Calculated properties

formula & symmetry & system & method & result & expt. \\
\hline
Sn1 Te2 Tl2 & P1, #1 & - & r2SCAN+rVV10 & mass density 7.77 g/cm3; energy relative to competing phases 30 meV/atom; cohesive energy per atom 2.93 eV per atom & - \\
Ge2 Mg1 Y2 & P4/mbm, #127 & - & r²SCAN & mass density 5.16 g/cm3; cohesive energy per atom 4.42 eV per atom; DOS at E_F 0.25 per eV per atom & - \\
C49-TiSi2 & - & - & r²SCAN & mass density 4.07 g/cm3; energy relative to competing phases -14 meV/atom; DOS at E_F 0.24 per eV per atom & density 3.9 g/cm³ (C49) \\
I6 Sr2 V1 & R-3, #148 & - & PBE & mass density 3.87 g/cm3; energy relative to competing phases 31 meV/atom; cohesive energy per atom 3.12 eV per atom & - \\
Cl1 Lu1 O1 & R-3m, #166 & - & r²SCAN & mass density 6.59 g/cm3; energy relative to competing phases -97 meV/atom; cohesive energy per atom 6.17 eV per atom & - \\
Be1 Ni2 Si1 & Imma, #74 & - & r²SCAN & mass density 6.52 g/cm3; cohesive energy per atom 4.93 eV per atom; DOS at E_F 0.466 per eV per atom & - \\
Sr2CaAs2 & P21/m & - & r²SCAN & mass density 3.75 g/cm3; energy relative to competing phases 17 meV/atom; cohesive energy per atom 3.64 eV per atom & - \\
Cr2 F6 Li1 & C2/c, #15 & - & r2SCAN+U & mass density 3.74 g/cm3; energy relative to competing phases 4 meV/atom & - \\
sulvanite-type Cu3TaSe4 & - & - & r²SCAN & mass density 6.27 g/cm3; cohesive energy per atom 4.32 eV per atom & - \\
Ir1 Mg1 O4 & I4_1md, #109 & - & r²SCAN & mass density 7.21 g/cm3; cohesive energy per atom 4.82 eV per atom; DOS at E_F 0.062 per eV per atom & - \\
B1 Ni3 Sc1 & Pm-3m, #221 & - & r²SCAN & mass density 6.59 g/cm3; energy relative to competing phases 114 meV/atom; cohesive energy per atom 5.24 eV per atom; DOS at E_F 0.73 per eV per atom & - \\
Mg2VO4 & Imma & - & r²SCAN & mass density 3.70 g/cm3; energy relative to competing phases 18 meV/atom; cohesive energy per atom 5.62 eV per atom & Mg2VO4 (spinel, Fd-3m): density 3.66 g/cm³ (X-ray density) \\
PmNiO3 & P21/m & - & r2SCAN+U & mass density 7.46 g/cm3; energy relative to competing phases 139 meV/atom & - \\
Ba1 Bi1 Cs1 & Pnma, #62 & - & r²SCAN & mass density 5.21 g/cm3; energy relative to competing phases -52 meV/atom; cohesive energy per atom 2.59 eV per atom & - \\
RbGdO2 & R-3m & - & PBE & mass density 6.29 g/cm3; energy relative to competing phases -82 meV/atom; cohesive energy per atom 5.30 eV per atom & - \\
Bi1 Na2 O3 & C2, #5 & - & r²SCAN & mass density 6.09 g/cm3; energy relative to competing phases 20 meV/atom; cohesive energy per atom 3.66 eV per atom & - \\
CuSe2 & Pnnm & - & r²SCAN & mass density 6.27 g/cm3; energy relative to competing phases -7 meV/atom; cohesive energy per atom 3.12 eV per atom; DOS at E_F 0.47 per eV per atom & - \\
Cs2 Se1 & P4/nmm, #129 & - & r2SCAN+rVV10 & mass density 4.34 g/cm3; energy relative to competing phases 41 meV/atom; cohesive energy per atom 2.70 eV per atom & Cs2 Se1 (phase not stated): density 4.39 g/cm³ (pycnometric), cohesive energy 2.85 eV per atom (heats of formation) \\
Ca5 Pt3 & I4/mcm, #140 & non-spin-polarized & r²SCAN & mass density 6.73 g/cm3; cohesive energy per atom 4.28 eV per atom; DOS at E_F 0.30 per eV per atom & - \\
Bi3 In1 Te6 & R3m, #160 & - & r2SCAN+rVV10 & mass density 7.35 g/cm3; energy relative to competing phases 9 meV/atom; cohesive energy per atom 2.83 eV per atom & - \\
CaCo3O6 & Cm & - & r²SCAN & mass density 4.69 g/cm3; cohesive energy per atom 5.06 eV per atom; DOS at E_F 0.23 per eV per atom & - \\
Co1 O6 Pa2 & I4/mmm, #139 & - & r2SCAN+U & mass density 9.28 g/cm3 & - \\
Ni3 S2 & R32, #155 & - & PBE & mass density 5.91 g/cm3; cohesive energy per atom 4.45 eV per atom; DOS at E_F 0.42 per eV per atom & density 5.82 g/cm³ (heazlewoodite), cohesive energy 4.3 eV per atom \\
O6 Sr2 V1 W1 & I4/m, #87 & - & r2SCAN+rVV10 & mass density 6.91 g/cm3; energy relative to competing phases -36 meV/atom; cohesive energy per atom 6.42 eV per atom; DOS at E_F 0.09 per eV per atom & - \\